Calculations on the etch step (*Ge)(*GeH)2GeH + HCl(g) → (*GeH)2GeHCl + *GeH (HCl breaking the Ge-Ge back bond) on H-Ge(110) surface with each top Ge atom singly terminated (periodic slab with a lateral area of 1.36 nm²) with r²SCAN+rVV10 yield a Ge-Cl distance at the transition state (a bond that the reaction forms) of 2.74 Å, a Ge-H distance at the transition state (a bond that the reaction forms) of 2.10 Å, a Cl-H distance at the transition state (a bond that the reaction breaks) of 1.38 Å and a Ge-Ge distance at the transition state (a bond that the reaction breaks) of 3.24 Å.